Calculated properties

At the BEEF-vdW level, B2 CdLa (remark: without LO-TO splitting) shows a highest optical phonon frequency at Γ of 95 cm-1.